DFT results

We ran r2SCAN meta-GGA on TaPd9Zn2 [P4/mmm, no. 123] and found that its volume is 14.8 Å³ per atom.
We ran r2SCAN meta-GGA on Co2HfGe [Fm-3m, no. 225] and found that its shear modulus is 81.2 GPa, its Young's modulus is 213 GPa, its Poisson ratio is 0.31, its density is 11.4 g/cm³, its hydrostatic bulk modulus is 190 GPa and its universal anisotropy index is 0.25.
When Ti6P2O [C2/m, no. 12] is calculated with r2SCAN meta-GGA, the resistivity times mean free path along worst axis is 35.1 ×10⁻¹⁶ Ω m².
We ran r2SCAN meta-GGA on Sr3Pd4In2 [C2/m, no. 12] and found that its nearest neighbours (Pd–In) is 2.69 Å and its nearest neighbours (Sr–Pd) is 3.11 Å.